Calculated properties

compound, symmetry, functional, calculated VBM–CBM gap [eV]
ordered LiHf0.5Zr0.5RhGe, P-4m2, HSE06, 2.0
trigonal Fe3B7O13F boracite, -, r2SCAN+U, 3.4